With optB88-vdW on rev-vdW-DF2 geometries, we obtain for an ordered monolayer of the amine C10H6F17N (R-NH2 → RNH2*, R = 1H,1H,2H,2H-perfluorodecyl) on clean (10-10) facet of AlN (surface density 2.59 molecules per nm², 2 in each cell) (remark: not checked against measurements; protons moved, so the layer isn't quite the equation's product) an energy change per molecule on reaction of the gas with the uncoated surface (negative if energy is released) of -3.86 eV.
Calculations on a free-standing (101) film of 8 cation layers cut from polar orthorhombic (Pca21) Hf0.5Zr0.5O2 (polar axis c, Hf and Zr in alternate planes, 1×2 cell, with 1 × (O²⁻ added on the positive face and O²⁻ taken off on the negative face) per 74 Å² cell) with r2SCAN+rVV10 (remark: not checked against measurements) yield an average metal–oxygen bond distance for O bonded to 2 cations at the negatively poled surface of 2.03 Å, an average Bader charge of O bonded to 2 cations at the negative polar face of -1.28 e, an average metal–oxygen bond distance for O bonded to 3 cations at the negatively poled surface of 2.13 Å and an average Bader charge of O bonded to 3 cations at the negative polar face of -1.31 e.
With HSE06, we obtain for Fe on Ga's site next to S on O's site in β-Ga2O3 (C2/m) (charge +2, spin 5/2, on the O site with 3 Ga at a mean 1.91 Å and the Ga site with 6 O at a mean 2.00 Å, about C1 symmetry, nucleus: O with 3 Ga at 1.88 to 2.11 Å and 1 Fe at 1.95 Å, 1.95 Å from the atom with the most spin) a ¹⁷O isotropic hyperfine coupling constant of -11.6 MHz, an A_dip(¹⁷O) (A∥ = A_iso + 2A_dip) of -3.59 MHz, a quadrupolar coupling constant χ of oxygen-17 of -2.43 MHz, an EFG asymmetry (Vxx − Vyy)/Vzz of 0.04, an atomic spin population (Voronoi partitioning) of 0.140 electrons and a s contribution to the site's PAW-sphere spin magnetisation of 0.007 electrons.
With r2SCAN molecular dynamics, we obtain for the recoil ejection of Ru from the surface of initially bare Ru(0001), then modified (added O: 1.3 per nm²) (kick along the outward normal to the Ru atom, which has 9 Ru-Ru and 1 Ru-O bonds to the surface and lies 1.09 Å below the highest atom, 0.76 nm² cell at 0 K, one trajectory after a recoil of 9.393 eV) a peak restoring force on Ru of 3.75 eV/Å, a height gained by the ruthenium atom at the force maximum of 0.48 Å, a trajectory angle to the surface normal upon detachment of the ruthenium of 23 degrees, a lateral translational energy of Ru upon detachment from the surface of 0.11 eV, a kinetic energy of the substrate when Ru clears the surface of 0.36 eV and a max. displacement in the slab as the Ru gets clear of 0.42 Å.
Calculations on AlH3 on θ-CuAl2(101), Al/Cu termination with optB88-vdW//rev-vdW-DF2 (remark: the same calculation in rev-vdW-DF2 missed its lab check on binding energies) yield an adsorption free energy in the harmonic approximation at 200 °C and 10 Pa of -0.32 eV, an adsorption free energy in the harmonic approximation at 300 °C and 10 Pa of -0.08 eV and an adsorption free energy in the harmonic approximation at 400 °C and 10 Pa of 0.16 eV.
With HSE06-D3(BJ)//r2SCAN+rVV10, we obtain for the etch step *PH2 + *PH → *P + PH3(g) (PH3 forming from PH2 and a neighbouring PH; once the site has reacted with 3 HBr) on bare (110)-oriented GaP substrate (in-plane cell area of 1.25 nm²) (remark: not checked against measurements; the initial surface may have a lower form; the product's form varies between like surfaces) a ΔE for the reaction giving separated products of 2.45 eV and a ΔE (adsorbed products, before desorption) of 1.25 eV.
With r2SCAN+rVV10, we obtain for the etch reaction CoF2(s) + 2 CH4(g) → Co(CH3)2(g) + 2 HF(g) of CoF2(s) (P42/mnm) an overall energy of reaction per atom etched of 6.20 eV.
Calculations on an Al vacancy near the interface of Al0.25Ga0.75N strained in-plane to the GaN(0001) lattice (Al0.25Ga0.75N side of interface 2, which is the N-polar (000-1) face of GaN, 6.1 Å in, 4 N nearest neighbours) with HSE06 (remark: one site in one model; the defect moves or rebonds away from this site; this method missed its lab check) yield an effective Hubbard correlation energy U of the defect at charge +3 of 0.96 eV.
Calculations on Ni on Si's site in HfSiO4 (I41/amd) with HSE06 (remark: less sure for a partly filled d or f shell; the host's gap may be too narrow; this method missed its lab check) yield a (0/+) thermodynamic transition level above the valence band edge of 0.49 eV, a (0/+) thermodynamic transition level below the conduction band edge of 6.75 eV, a (-/0) thermodynamic transition level above the valence band edge of 1.28 eV, a (-/0) thermodynamic transition level below the conduction band edge of 5.97 eV, a (2-/-) thermodynamic transition level above the valence band edge of 3.59 eV and a (2-/-) thermodynamic transition level below the conduction band edge of 3.66 eV.
With HISS, we obtain for Te on O's site in bixbyite In2O3 (Ia-3) (net spin 1 μB at charge +5 and 0 μB at charge +4) (remark: one charge is never the lowest (negative U); it has rearranged away from the named sites; an unsure charge correction; such barriers missed their lab check, and real ones can be far lower) an Eb (Marcus), electron capture, q = +5 of 0.59 eV.
Calculations on the reaction Al-O + CH3OH → Al-OCH3 + H-O of one molecule with one Al-O bond in LaAlO3 with an amorphous structure (min. found across such bonds) with r2SCAN on r2SCAN+rVV10 geometries (remark: the same calculation in r2SCAN+rVV10 missed its lab check on reaction energies; a learned potential made the glass; the search is unsure in glasses with a metal; the attacked bond doesn't fully break) yield a ΔE_rxn (vs. free molecule + empty glass, negative = favourable) of -0.12 eV.
With HSE06 on r2SCAN geometries, we obtain for an In atom (bonded to 6 O at 2.11 to 2.31 Å) in amorphous indium zinc oxide with an atomic In:Zn ratio of 1:5 (undefected host, quenched structure no. 6) (remark: such values missed their lab check, which had only other elements; a learned potential made the glass) a ¹¹⁵In C_Q of 199 MHz.
Calculations on the point defect P_O in cassiterite (SnO2) (q = +3, P relaxed into a vacancy–P_i-like complex, phonon–electron scattering omitted, n_def = 1 × 10^20 cm^-3) with r2SCAN + T-matrix and Boltzmann transport (remark: this method missed its lab check on dopants that give free carriers; the defect's scattering is probably a little low) yield an avg. phonon-defect relaxation rate 1/τ_def (f = 1.5 THz) of 25 ns⁻¹, an avg. phonon-defect relaxation rate 1/τ_def (f = 2 THz) of 170 ns⁻¹, an avg. phonon-defect relaxation rate 1/τ_def (f = 3 THz) of 190 ns⁻¹, an avg. phonon-defect relaxation rate 1/τ_def (f = 4 THz) of 170 ns⁻¹, an avg. phonon-defect relaxation rate 1/τ_def (f = 6 THz) of 190 ns⁻¹ and an avg. phonon-defect relaxation rate 1/τ_def (f = 8 THz) of 170 ns⁻¹.
Calculations on an As dangling bond (backed by two Ga) with S in place of the As near the interface of Al2O3 on As-terminated GaAs(001) (d = 0.7 Å into GaAs, interface 1: upper As-term. GaAs(001)/Al2O3) with HSE06 (remark: one site in one model; not checked against measurements) yield a passivation reaction energy (negative if exothermic) exchanging atoms with orthorhombic S8 and grey As (Fermi level at mid-gap of GaAs) of -0.99 eV.
With HSE06-D3(BJ)//r2SCAN+rVV10, we obtain for the reaction Ga(CH3)3(g) → Ga(CH3)2* + CH3* (dissociative adsorption; Ga(CH3)2 goes to the As atom and CH3 to the In atom) at two bonded surface atoms (bare In and bare As) on bare GaAs(110) (surface supercell of 1.35 nm²) (remark: not checked against measurements) an overall reaction energy, from the separated reactants to the product of -1.38 eV.
With r2SCAN+rVV10, we obtain for an N atom (in C8H25N4Zr; bonded to 2 C and Zr; accepting an H bond from O; one of 3 alike) of reacted Zr(NMe2)4 (turned into C8H25N4Zr (with H from the slab, on O)) on β-Si3N4(0001) with 6.0 OH and 6.0 NH per nm² (coverage 0.67 per nm²) (remark: the surface is metastable, as it has a lower form; other products may be lower) a N-C bond distance of 1.46 Å, a N-Zr bond distance of 2.14 Å, a H···acceptor distance of the hydrogen bond accepted from O of 1.81 Å and a height above the topmost non-hydrogen atom of the adsorbate-free surface of 1.9 Å.
With r2SCAN+rVV10, we obtain for polar orthorhombic (Pca21) ZrO2 with uncompensated vacancies on 1.56% of the O sites (clamped to the polar phase's (001) plane at +2% biaxial strain, in its own lowest orientation, Zr32O63 cell) a crystal volume per cation-sublattice site of 34.67 Å^3 and a σ∥ (mean in-plane stress, tensile positive) of 6.5 GPa.
Calculations on an O atom (of a hydroxyl; neighbours Zn at 2.06 Å (which has 4 O), In at 2.28 Å (6 O), In at 2.32 Å (5 O); H at 0.969 Å; 0.97 Å from the defect) at interstitial H (charge -1; as a hydroxyl; nearest metals Zn at 2.4 Å, In at 2.6 Å, In at 2.7 Å, In at 3.0 Å and In at 3.3 Å) in amorphous indium gallium zinc oxide with an atomic ratio of In:Ga:Zn = 4:1:1 with HSE06 on r2SCAN geometries (remark: such values missed their lab check; a learned potential made the glass; metals trap two of the electrons, and in HSE06 such forms are almost never as stable as charge +1; includes a lasting rearrangement of the glass) yield a C_Q(¹⁷O) of -5.71 MHz and an electric-field-gradient (EFG) asymmetry η of 0.84.
With scalar-relativistic CCSD(T), we obtain for a neutral Ni atom interacting with a second neutral Ni atom in vacuum (lowest-energy state found, zero impact parameter, as a function of c.m. collision energy) (remark: not checked against measurements; less sure, as one determinant describes the pair poorly) a minimum interatomic separation R_min in a collision at 3 eV of 1.545 Å.
With HSE06, we obtain for near-interface N_O in an a-Al2O3/a-InGaZn4O7 stack (mixed Al/Ga/Zn coordination (1/2/1), 1.0 Å inside a-InGaZn4O7 from interface 1) (remark: one site in one model; a metastable level; the glass itself may hold the carrier; includes a wider rearrangement of the stack; this method missed its lab check) a (+2/+1) charge transition level above the VBM of amorphous Al2O3 of 1.37 eV and an EC − Et (+2/+1, a-Al2O3) of 4.07 eV.
With RPBE//r2SCAN+rVV10, we obtain for GaN(0001) with a 3:4 F:top-layer Ga ratio, after substitution of 2.9 N nm⁻² by 3 F apiece (cell area 1.05 nm²) (remark: a rebuilt layer, which a real surface needn't reach; the polar slab has an unscreened field) a shift of the vacuum level from the unmodified surface, relative to the potential deep in the slab of 0.21 eV.
With HSE06, we obtain for the Al_Si-Se_Si complex in Si (most stable geometry for each charge state) a (0/+) thermodynamic transition level above the valence band edge of 0.91 eV, a pressure dependence of the (+1/0) level above EV, d(ET − EV)/dP of -5 meV/GPa and a pressure coefficient of the depth of the (+1/0) charge transition level below the conduction band edge of -13 meV/GPa.
Calculations on the reaction Ru(dmbd)(CO)3* → Ru(CH3C(CH2)C(CH2)CH2)(CO)3* + H* on Al-terminated RuAl(100) precovered with 1.9 CH3CH(CH2)CH3 per nm² (1.61 nm² cell, dmbd: 2,3-dimethylbutadiene) with RPBE//rev-vdW-DF2 (remark: DFT didn't follow the whole path; the reactant is unbound in this method, so this means little) yield an activation barrier relative to the adsorbed reactant of 1.92 eV.
With HSE06 on r2SCAN geometries, we obtain for a Ga atom (neighbours O at 1.81, 1.93, 1.99 and 2.32 Å; H at 1.68 Å; nearest metal Zn at 3.10 Å; 1.68 Å from the defect) at an O vacancy holding one H (charge 0; as H on metal; the missing O was bonded to 3 Ga; nearest metals Ga at 1.7 Å, Ga at 1.9 Å, Ga at 2.2 Å, Ga at 3.0 Å and Zn at 3.4 Å) in non-crystalline InGaZnO4 formed by cooling at 3 kelvin per picosecond (remark: a learned potential made the glass; this form is never the stable one in HSE06) an atomic s spin population ρs in the PAW sphere of 0.026 electrons, a np↑ − np↓ within the atomic PAW sphere of 0.042 electrons and a d contribution to the atomic spin moment inside the PAW sphere of 0.009 electrons.